First-principles data

Q: What does r²SCAN give for Pd4Au3Sb [I4/mmm]?
A: The reflectivity at 450 nm is 54 %, the reflectivity at 550 nm is 59 %, the reflectivity at 633 nm is 59 % and the reflectivity at 650 nm is 60 %.

Q: What does r2SCAN+rVV10 give for Ba6Sn2NF [Fm-3m]?
A: The reflectivity at 450 nm is 34 %, the reflectivity at 550 nm is 38 %, the reflectivity at 633 nm is 40 % and the reflectivity at 650 nm is 39 %.

Q: What does r²SCAN give for La2Pd2Pb [P4/mbm]?
A: The reflectivity at 450 nm is 46 %, the reflectivity at 550 nm is 43 %, the reflectivity at 633 nm is 47 % and the reflectivity at 650 nm is 48 %.

Task: estimate the r²SCAN result for Y2PtSe [Cmcm].
Answer: reflectivity at 450 nm 35 %, reflectivity at 550 nm 34 %, reflectivity at 633 nm 31 % and reflectivity at 650 nm 31 %

Q: What does r²SCAN give for TiCo4Zn [F-43m]?
A: The reflectivity at 450 nm is 59 %, the reflectivity at 550 nm is 61 %, the reflectivity at 633 nm is 61 % and the reflectivity at 650 nm is 62 %.

Q: What does r²SCAN give for U2IrC2 [I4/mmm]?
A: The reflectivity at 450 nm is 51 %, the reflectivity at 550 nm is 49 %, the reflectivity at 633 nm is 53 % and the reflectivity at 650 nm is 54 %.

Task: estimate the r²SCAN result for Ca2MgPd2 [Immm].
Answer: reflectivity at 450 nm 48 %, reflectivity at 550 nm 52 %, reflectivity at 633 nm 65 % and reflectivity at 650 nm 66 %

Q: What does r²SCAN give for ScZrGa [I4mm]?
A: The reflectivity at 450 nm is 49 %, the reflectivity at 550 nm is 57 %, the reflectivity at 633 nm is 56 % and the reflectivity at 650 nm is 59 %.

Task: estimate the r2SCAN+rVV10 result for La3CoBi [Pm-3m].
Answer: reflectivity at 450 nm 46 %, reflectivity at 550 nm 45 %, reflectivity at 633 nm 41 % and reflectivity at 650 nm 40 %

Task: estimate the r²SCAN result for LaScAs2 [R-3m].
Answer: reflectivity at 450 nm 37 %, reflectivity at 550 nm 38 %, reflectivity at 633 nm 37 % and reflectivity at 650 nm 37 %

Q: What does r²SCAN give for Cu3Ag [P4/nmm]?
A: The reflectivity at 450 nm is 64 %, the reflectivity at 550 nm is 70 %, the reflectivity at 633 nm is 78 % and the reflectivity at 650 nm is 80 %.

Q: What does r²SCAN give for Zr4RhGa [I422]?
A: The reflectivity at 450 nm is 54 %, the reflectivity at 550 nm is 54 %, the reflectivity at 633 nm is 59 % and the reflectivity at 650 nm is 61 %.

Q: What does r²SCAN give for ScTiS [P4/nmm]?
A: The reflectivity at 450 nm is 40 %, the reflectivity at 550 nm is 39 %, the reflectivity at 633 nm is 39 % and the reflectivity at 650 nm is 40 %.

Task: estimate the r²SCAN result for TiCoIrAl [F-43m].
Answer: reflectivity at 450 nm 52 %, reflectivity at 550 nm 46 %, reflectivity at 633 nm 43 % and reflectivity at 650 nm 44 %

Q: What does r²SCAN give for NbV2 [P63/mmc]?
A: The reflectivity at 450 nm is 61 %, the reflectivity at 550 nm is 65 %, the reflectivity at 633 nm is 63 % and the reflectivity at 650 nm is 63 %.

Task: estimate the r²SCAN result for Zr6CuSe2 [P-62m].
Answer: reflectivity at 450 nm 52 %, reflectivity at 550 nm 55 %, reflectivity at 633 nm 56 % and reflectivity at 650 nm 56 %